{"compound": "NH₂ on the Sc/Si-terminated ScSi(010) surface (c < a < b setting)", "method": "rev-vdW-DF2", "shortest N-Sc distance (adsorbate N, surface Sc) [Å]": 2.26, "adsorbate N–H bond length [Å]": 1.03}